Relaxed structures from a DFT study of Ge on Sb's site at the Ga core of the 30° Shockley partial in GaSb (F-43m)

They can include metastable forms and reference structures, such as a clean host or a free molecule. Learned potentials proposed many of the starting structures, and made any amorphous part.

The defect in the dipole's cell (Ga288GeSb287, charge -1), relaxed in r2SCAN:
576
Lattice="23.1983 -21.2788 1.0439 21.9976 21.2788 -0.9209 0 0 17.3492" pbc="T T T"
Sb 13.514 10.184 -0.386
Ga 31.075 11.064 -0.313
Sb 18.608 6.637 -0.197
Sb 26.131 6.619 -0.166
Ga 21.119 7.51 -0.163
Ga 28.625 7.501 -0.223
Sb 21.087 10.166 -0.176
Sb 28.592 10.154 -0.227
Ga 23.594 11.046 -0.171
Ga 16.041 11.056 -0.248
Sb 16.065 13.72 -0.217
Ga 26.092 14.589 -0.163
Sb 23.713 3.078 -0.079
Ga 18.677 3.983 -0.125
Ga 26.207 3.965 -0.107
Sb 23.592 13.703 -0.132
Ga 18.588 14.596 -0.143
Sb 26.119 17.246 -0.084
Sb 18.652 17.254 -0.053
Ga 21.174 18.154 -0.026
Ga 16.466 0.449 0.059
Ga 23.84 0.424 0.056
Sb 14.021 -0.481 0.15
Ga 14.039 -3.144 0.305
Ga 29.171 -3.157 0.435
Sb 31.675 -7.477 0.461
Ga 11.61 -6.827 0.502
Ga 34.196 -6.552 0.531
Sb 11.629 -4.213 0.509
Sb 34.195 -3.869 0.461
Sb 9.079 -7.582 0.641
Ga 6.607 -3.128 0.774
Ga 36.744 -3.043 0.938
Sb 6.649 -0.45 0.935
Ga 4.212 0.485 1.047
Sb 44.592 -0.458 1.182
Ga 42.114 0.445 1.248
Sb 4.566 3.126 1.305
Sb 36.929 -0.397 1.41
Ga 7.121 3.997 1.375
Sb 7.179 6.659 1.478
Ga 37.306 4.047 1.623
Sb 37.35 6.688 1.658
Ga 9.716 7.513 1.692
Sb 12.361 3.048 1.832
Sb 34.824 3.203 1.825
Ga 32.36 7.561 1.798
Sb 32.341 10.201 1.826
Ga 12.253 11.109 1.753
Ga 14.869 3.978 1.949
Sb 14.812 6.638 1.863
Sb 29.886 6.631 1.935
Sb 17.31 10.178 1.935
Sb 10.368 -0.672 2.005
Ga 29.947 3.974 2.002
Sb 22.377 6.622 2.015
Ga 17.331 7.518 1.957
Ga 24.879 7.501 2.005
Sb 24.843 10.156 1.994
Ga 27.341 11.036 1.95
Ga 19.827 11.054 1.99
Sb 19.838 13.712 2.029
Sb 27.331 13.688 1.985
Ga 22.349 14.597 2.048
Sb 32.51 -0.474 2.123
Sb 19.947 3.089 2.067
Sb 27.465 3.077 2.062
Ga 22.45 3.967 2.077
Sb 22.398 17.254 2.136
Ga 24.905 18.154 2.113
Sb 25.144 -0.464 2.21
Ga 20.104 0.439 2.242
Ga 27.643 0.421 2.162
Ga 22.762 -17.262 2.349
Sb 17.614 -0.45 2.289
Ga 12.737 0.44 2.263
Sb 20.26 -18.167 2.383
Sb 22.834 -14.606 2.429
Ga 25.345 -13.713 2.44
Ga 22.834 -6.639 2.438
Sb 22.782 -3.986 2.369
Ga 17.759 -3.104 2.395
Ga 25.294 -3.121 2.372
Ga 17.844 -13.71 2.495
Sb 17.852 -11.06 2.52
Sb 25.375 -11.055 2.472
Ga 20.351 -10.175 2.472
Ga 27.89 -10.157 2.518
Sb 20.331 -7.522 2.455
Sb 27.91 -7.502 2.491
Ga 15.315 -6.662 2.536
Sb 15.276 -4.007 2.483
Ge 30.348 -3.982 2.492
Ga 32.672 -3.131 2.505
Ga 30.387 -6.448 2.562
Ga 10.337 -3.262 2.616
Sb 32.938 -11.087 2.686
Ga 12.849 -10.222 2.661
Sb 12.835 -7.579 2.694
Sb 35.465 -7.492 2.742
Ga 34.789 0.683 2.657
Ga 7.825 -6.713 2.827
Sb 7.841 -4.07 2.888
Ga 37.998 -6.654 2.983
Ga 8.111 0.457 2.994
Sb 38.053 -3.993 3.075
Ga 40.601 -3.13 3.169
Sb 3.048 -0.456 3.22
Ga 0.573 0.457 3.287
Sb 40.883 -0.474 3.402
Ga 38.413 0.388 3.507
Sb 8.432 3.073 3.529
Sb 38.534 3.081 3.734
Ga 36.109 7.556 3.846
Ga 10.999 3.891 3.923
Sb 10.994 6.581 3.893
Ga 33.619 4.162 3.982
Sb 33.589 6.772 3.978
Ga 13.516 7.506 4.005
Sb 13.515 10.185 3.95
Ga 31.093 11.053 4.021
Sb 18.6 6.629 4.142
Ga 28.635 7.514 4.11
Sb 28.598 10.166 4.109
Ga 16.037 11.064 4.091
Sb 16.055 13.73 4.123
Sb 16.154 3.09 4.162
Sb 31.206 3.08 4.152
Ga 18.671 3.973 4.215
Ga 26.211 3.962 4.226
Sb 26.143 6.619 4.17
Ga 21.113 7.507 4.176
Sb 21.087 10.165 4.16
Ga 23.595 11.048 4.166
Sb 23.603 13.707 4.202
Ga 18.579 14.597 4.201
Ga 26.107 14.595 4.172
Sb 26.156 17.255 4.249
Ga 31.266 0.394 4.29
Sb 23.718 3.081 4.255
Sb 18.634 17.255 4.297
Ga 21.153 18.152 4.319
Sb 21.401 -0.453 4.396
Sb 28.808 -0.498 4.377
Ga 16.297 0.445 4.427
Ga 23.891 0.428 4.367
Sb 23.996 -18.158 4.511
Ga 26.518 -17.254 4.526
Ga 29.136 -3.161 4.462
Ga 21.519 -3.106 4.527
Sb 13.794 -0.475 4.545
Ga 19.015 -17.274 4.571
Sb 19.081 -14.615 4.644
Sb 26.595 -14.598 4.613
Ga 21.58 -13.722 4.606
Sb 21.6 -11.065 4.638
Ga 24.106 -10.176 4.635
Sb 24.095 -7.523 4.616
Ga 19.079 -6.644 4.626
Ga 26.605 -6.639 4.631
Sb 19.024 -3.991 4.562
Sb 26.585 -3.986 4.557
Ga 14.012 -3.125 4.646
Ga 29.119 -13.711 4.679
Sb 29.159 -11.048 4.699
Ga 16.604 -10.182 4.7
Sb 16.584 -7.532 4.69
Sb 31.681 -7.471 4.731
Sb 34.216 -3.872 4.724
Sb 14.119 -11.088 4.795
Ga 31.68 -10.144 4.819
Ga 11.547 -6.652 4.848
Ga 34.2 -6.549 4.872
Sb 11.524 -3.981 4.862
Sb 9.072 -7.576 4.978
Ga 6.667 -3.141 5.104
Ga 36.779 -3.091 5.242
Sb 6.915 -0.474 5.211
Ga 34.884 0.689 5.172
Ga 4.415 0.457 5.337
Sb 44.506 -0.458 5.554
Ga 42.027 0.447 5.635
Sb 4.594 3.115 5.631
Sb 37.171 -0.471 5.689
Ga 7.137 3.988 5.693
Sb 7.191 6.653 5.801
Ga 37.337 4.056 5.918
Sb 37.361 6.694 5.992
Ga 9.723 7.513 6.02
Sb 34.869 3.191 6.071
Ga 12.254 11.107 6.091
Sb 12.322 3.028 6.188
Sb 14.8 6.621 6.205
Ga 32.352 7.57 6.181
Sb 32.339 10.208 6.185
Ga 14.85 3.954 6.294
Ga 29.939 3.977 6.298
Sb 22.38 6.622 6.35
Sb 29.879 6.634 6.274
Ga 17.322 7.508 6.294
Ga 24.881 7.5 6.337
Sb 17.308 10.169 6.268
Sb 24.842 10.154 6.33
Ga 19.826 11.047 6.326
Ga 27.34 11.032 6.29
Sb 27.325 13.683 6.329
Sb 32.735 -0.394 6.399
Sb 19.953 3.09 6.402
Sb 27.46 3.072 6.4
Ga 22.455 3.967 6.413
Sb 19.843 13.705 6.361
Ga 22.354 14.595 6.379
Ga 24.915 18.159 6.436
Ga 20.131 0.439 6.537
Ga 27.589 0.413 6.531
Sb 22.409 17.253 6.462
Sb 17.648 -0.455 6.559
Sb 25.104 -0.464 6.575
Sb 20.244 -18.166 6.725
Ga 22.751 -17.262 6.691
Sb 22.781 -3.988 6.71
Ga 17.761 -3.108 6.719
Ga 25.291 -3.116 6.698
Sb 22.826 -14.606 6.769
Ga 17.852 -13.706 6.827
Ga 25.337 -13.71 6.78
Sb 25.372 -11.054 6.808
Ga 20.353 -10.174 6.812
Sb 20.33 -7.521 6.799
Sb 27.894 -7.507 6.82
Ga 22.833 -6.641 6.778
Sb 15.278 -4.011 6.802
Sb 30.367 -3.953 6.773
Ga 32.885 -3.037 6.832
Ga 12.57 0.424 6.764
Sb 17.855 -11.056 6.861
Ga 27.889 -10.165 6.855
Ga 15.321 -6.665 6.861
Ga 30.42 -6.613 6.893
Sb 32.94 -11.085 7.014
Ga 12.849 -10.226 6.962
Sb 12.839 -7.585 6.959
Sb 35.468 -7.496 7.076
Ga 10.307 -3.258 7.141
Ga 7.819 -6.725 7.171
Ga 37.996 -6.648 7.335
Sb 7.817 -4.084 7.261
Sb 38.034 -3.985 7.434
Ga 40.578 -3.117 7.518
Sb 3.105 -0.449 7.481
Ga 7.938 0.482 7.5
Ga 0.627 0.458 7.564
Sb 10.291 -0.665 7.753
Sb 40.76 -0.453 7.797
Ga 38.27 0.479 7.939
Sb 8.393 3.095 7.885
Sb 38.506 3.139 8.085
Sb 10.984 6.588 8.233
Ga 36.107 7.562 8.181
Ga 10.978 3.901 8.272
Ga 33.639 4.002 8.294
Sb 33.624 6.661 8.303
Ga 13.51 7.506 8.344
Sb 13.516 10.182 8.286
Sb 28.591 10.153 8.448
Ga 16.042 11.056 8.426
Ga 31.074 11.064 8.361
Ga 31.407 0.467 8.546
Sb 16.173 3.087 8.497
Sb 31.174 3.113 8.479
Ga 18.677 3.983 8.549
Sb 18.608 6.637 8.478
Sb 26.132 6.616 8.509
Ga 21.119 7.51 8.512
Ga 28.625 7.5 8.451
Sb 21.087 10.166 8.499
Ga 23.594 11.046 8.504
Sb 16.069 13.72 8.455
Sb 23.592 13.703 8.543
Ga 18.592 14.596 8.532
Ga 26.092 14.589 8.511
Sb 23.714 3.078 8.595
Ga 26.209 3.961 8.563
Sb 26.118 17.246 8.591
Sb 18.654 17.255 8.619
Ga 21.176 18.154 8.649
Sb 21.346 -0.454 8.747
Sb 28.915 -0.455 8.684
Ga 16.466 0.449 8.733
Ga 23.838 0.424 8.724
Sb 24.008 -18.159 8.839
Sb 14.021 -0.481 8.825
Ga 19.013 -17.269 8.916
Ga 26.529 -17.258 8.851
Sb 26.6 -14.602 8.94
Ga 21.579 -13.721 8.947
Sb 19.01 -3.988 8.901
Sb 26.563 -3.985 8.899
Ga 21.507 -3.106 8.864
Ga 29.08 -3.106 8.923
Sb 19.077 -14.61 8.985
Ga 29.127 -13.727 9.009
Sb 21.604 -11.064 8.976
Sb 29.159 -11.061 9.035
Ga 16.593 -10.186 9.039
Ga 24.111 -10.176 8.975
Sb 16.568 -7.533 9.031
Sb 24.102 -7.52 8.953
Ga 19.064 -6.643 8.965
Ga 26.616 -6.642 8.975
Ga 14.039 -3.144 8.98
Sb 14.095 -11.067 9.133
Sb 31.691 -7.497 9.102
Sb 34.223 -3.878 9.101
Ga 31.683 -10.172 9.16
Ga 11.61 -6.828 9.176
Ga 34.21 -6.563 9.207
Sb 11.629 -4.214 9.184
Sb 9.078 -7.582 9.316
Ga 6.607 -3.129 9.448
Ga 36.765 -3.043 9.604
Sb 6.649 -0.45 9.609
Ga 4.212 0.484 9.722
Sb 44.593 -0.457 9.856
Ga 42.115 0.445 9.921
Sb 4.566 3.125 9.98
Ga 7.122 3.995 10.049
Sb 36.931 -0.395 10.082
Sb 7.179 6.656 10.153
Ga 37.312 4.052 10.297
Sb 37.352 6.691 10.332
Ga 9.717 7.506 10.366
Ga 12.256 11.1 10.428
Sb 12.361 3.048 10.506
Sb 34.828 3.214 10.499
Sb 14.813 6.636 10.538
Ga 32.36 7.56 10.472
Sb 32.341 10.2 10.501
Ga 14.87 3.977 10.624
Sb 29.886 6.63 10.61
Ga 17.332 7.518 10.631
Sb 17.311 10.177 10.61
Ga 27.341 11.036 10.625
Sb 10.368 -0.673 10.68
Sb 19.947 3.089 10.742
Sb 27.466 3.08 10.738
Ga 29.949 3.972 10.676
Sb 22.377 6.622 10.69
Ga 24.879 7.499 10.679
Sb 24.843 10.154 10.668
Ga 19.827 11.054 10.665
Sb 19.84 13.712 10.704
Sb 27.331 13.689 10.66
Ga 22.35 14.597 10.722
Sb 32.517 -0.441 10.804
Ga 27.633 0.424 10.841
Ga 22.451 3.967 10.752
Sb 22.398 17.255 10.811
Ga 24.905 18.154 10.788
Sb 25.138 -0.459 10.886
Ga 12.737 0.44 10.938
Ga 20.104 0.439 10.917
Ga 22.763 -17.264 11.023
Sb 22.778 -3.987 11.045
Sb 17.614 -0.451 10.963
Sb 20.26 -18.167 11.057
Sb 22.832 -14.608 11.104
Ga 25.343 -13.72 11.115
Sb 25.37 -11.062 11.147
Ga 20.352 -10.175 11.147
Sb 20.332 -7.522 11.13
Ga 22.836 -6.64 11.114
Ga 17.76 -3.104 11.07
Ga 25.285 -3.112 11.051
Ga 17.846 -13.709 11.169
Sb 17.853 -11.058 11.195
Ga 27.887 -10.18 11.193
Sb 27.88 -7.523 11.167
Ga 15.315 -6.662 11.21
Ga 30.399 -6.637 11.248
Sb 15.276 -4.007 11.157
Sb 30.353 -3.978 11.155
Ga 32.863 -3.059 11.202
Ga 12.849 -10.223 11.336
Ga 10.337 -3.262 11.29
Ga 34.805 0.701 11.339
Sb 32.941 -11.093 11.36
Sb 12.835 -7.58 11.368
Sb 35.476 -7.5 11.414
Ga 7.825 -6.714 11.502
Sb 7.841 -4.07 11.562
Ga 38.008 -6.654 11.658
Sb 38.061 -3.993 11.747
Ga 8.111 0.456 11.668
Ga 40.609 -3.129 11.843
Sb 3.048 -0.456 11.895
Ga 0.573 0.457 11.961
Sb 40.885 -0.473 12.076
Ga 38.417 0.39 12.179
Sb 8.432 3.072 12.204
Sb 38.535 3.083 12.408
Ga 36.109 7.556 12.521
Ga 11 3.89 12.598
Sb 10.994 6.58 12.57
Sb 13.516 10.182 12.627
Ga 33.622 4.165 12.66
Sb 33.588 6.774 12.654
Ga 13.516 7.504 12.68
Ga 31.093 11.052 12.696
Sb 16.154 3.09 12.836
Sb 31.206 3.084 12.831
Sb 18.601 6.629 12.817
Sb 26.143 6.618 12.845
Ga 28.635 7.514 12.784
Sb 21.087 10.165 12.835
Sb 28.597 10.166 12.783
Ga 23.595 11.048 12.84
Ga 16.039 11.063 12.766
Sb 16.058 13.729 12.8
Ga 26.107 14.595 12.847
Sb 23.718 3.081 12.931
Ga 18.671 3.972 12.89
Ga 26.212 3.96 12.906
Ga 21.113 7.507 12.85
Sb 23.603 13.707 12.877
Ga 18.581 14.597 12.877
Sb 26.156 17.256 12.924
Ga 31.278 0.399 12.989
Sb 18.633 17.255 12.975
Ga 21.152 18.152 12.995
Sb 21.401 -0.453 13.072
Sb 28.808 -0.464 13.07
Ga 16.297 0.445 13.102
Ga 23.89 0.429 13.051
Sb 23.996 -18.158 13.186
Ga 19.017 -17.273 13.245
Ga 26.518 -17.256 13.201
Sb 19.026 -3.991 13.237
Sb 26.553 -3.995 13.248
Ga 21.522 -3.106 13.209
Sb 13.794 -0.475 13.219
Sb 19.082 -14.614 13.319
Sb 26.594 -14.6 13.288
Ga 21.581 -13.722 13.282
Sb 21.6 -11.064 13.313
Ga 24.107 -10.178 13.312
Sb 24.094 -7.524 13.294
Ga 19.079 -6.644 13.301
Ga 26.608 -6.649 13.327
Ga 14.012 -3.125 13.32
Ga 29.065 -3.109 13.306
Ga 29.119 -13.716 13.355
Sb 29.157 -11.053 13.379
Ga 16.605 -10.182 13.375
Sb 16.584 -7.532 13.364
Sb 31.696 -7.495 13.446
Sb 34.241 -3.879 13.445
Sb 14.119 -11.088 13.47
Ga 31.684 -10.17 13.501
Ga 11.547 -6.652 13.523
Ga 34.218 -6.564 13.544
Sb 11.524 -3.981 13.536
Sb 9.072 -7.577 13.653
Ga 6.667 -3.141 13.779
Ga 36.808 -3.085 13.921
Sb 6.915 -0.474 13.886
Ga 34.887 0.691 13.853
Ga 4.415 0.457 14.013
Sb 44.507 -0.457 14.229
Ga 42.027 0.447 14.311
Sb 4.594 3.115 14.307
Sb 37.176 -0.465 14.365
Ga 7.137 3.988 14.368
Sb 7.191 6.652 14.478
Ga 37.339 4.056 14.594
Sb 34.87 3.193 14.749
Sb 37.362 6.695 14.667
Ga 9.722 7.513 14.699
Ga 12.254 11.105 14.766
Sb 12.322 3.028 14.863
Sb 14.8 6.62 14.881
Sb 29.879 6.636 14.948
Ga 32.352 7.57 14.857
Sb 17.308 10.169 14.944
Sb 32.339 10.208 14.86
Ga 14.85 3.954 14.969
Ga 29.937 3.979 14.978
Sb 22.379 6.622 15.024
Ga 17.322 7.507 14.969
Ga 24.881 7.5 15.011
Sb 24.842 10.154 15.004
Ga 19.826 11.046 15.001
Ga 27.34 11.032 14.964
Sb 19.843 13.705 15.037
Sb 27.325 13.683 15.004
Sb 32.74 -0.387 15.095
Sb 19.952 3.09 15.077
Sb 27.46 3.072 15.083
Ga 22.454 3.967 15.089
Ga 22.353 14.595 15.054
Sb 22.409 17.253 15.137
Ga 24.915 18.159 15.111
Sb 17.648 -0.455 15.234
Ga 20.131 0.439 15.213
Ga 27.59 0.413 15.243
Sb 25.105 -0.465 15.255
Sb 20.244 -18.165 15.401
Ga 22.751 -17.262 15.367
Sb 22.826 -14.606 15.444
Sb 22.784 -3.987 15.393
Ga 17.761 -3.108 15.394
Ga 25.296 -3.116 15.412
Ga 12.57 0.423 15.439
Ga 17.853 -13.705 15.502
Ga 25.337 -13.71 15.456
Sb 17.855 -11.056 15.536
Sb 25.372 -11.053 15.485
Ga 20.353 -10.173 15.488
Ga 27.889 -10.164 15.536
Sb 20.33 -7.52 15.474
Sb 27.895 -7.506 15.513
Ga 15.321 -6.665 15.535
Ga 22.833 -6.64 15.459
Sb 15.279 -4.011 15.476
Sb 30.366 -3.947 15.528
Ga 32.884 -3.029 15.536
Ga 12.849 -10.226 15.637
Sb 12.839 -7.584 15.633
Ga 30.421 -6.609 15.594
Sb 32.939 -11.086 15.702
Sb 35.467 -7.497 15.759
Ga 7.819 -6.725 15.846
Ga 10.307 -3.257 15.815
Sb 7.817 -4.084 15.936
Ga 37.995 -6.649 16.01
Sb 38.029 -3.986 16.121
Ga 40.574 -3.117 16.197
Sb 3.104 -0.449 16.156
Ga 0.627 0.459 16.239
Ga 7.938 0.483 16.175
Sb 10.29 -0.665 16.428
Sb 40.761 -0.453 16.473
Ga 38.271 0.478 16.62
Sb 8.393 3.095 16.561
Sb 38.505 3.138 16.761
Ga 10.977 3.902 16.947
Sb 10.983 6.588 16.911
Ga 36.106 7.562 16.856
Ga 33.635 4.001 16.972
Sb 33.624 6.66 16.979
Ga 13.509 7.508 17.018
Ga 31.392 0.468 17.243
Sb 16.173 3.087 17.172
Sb 31.171 3.113 17.155
Sb 21.346 -0.454 17.422
Sb 28.921 -0.501 17.373
Sb 24.008 -18.158 17.514
Ga 26.529 -17.257 17.526
Ga 21.506 -3.106 17.544
Ga 19.012 -17.269 17.592
Sb 26.6 -14.6 17.616
Ga 21.578 -13.721 17.622
Sb 24.104 -7.518 17.629
Ga 19.064 -6.642 17.64
Sb 19.008 -3.988 17.575
Sb 26.61 -3.974 17.589
Sb 19.076 -14.611 17.66
Ga 29.126 -13.722 17.685
Sb 21.604 -11.064 17.651
Sb 29.159 -11.057 17.714
Ga 16.593 -10.186 17.713
Ga 24.11 -10.172 17.652
Sb 16.568 -7.533 17.705
Ga 26.615 -6.628 17.67
Sb 14.095 -11.067 17.807
Ga 31.678 -10.152 17.842
